Simulation summary

Crystal, Space group, System, Functional, Work function φ [eV], experimental value
C40 TaSi2, P6222, "(0001) surface, 4.4 Å film", DFT-PBE, 4.35, TaSi2 (P6222): work function 4.71 eV (298 K)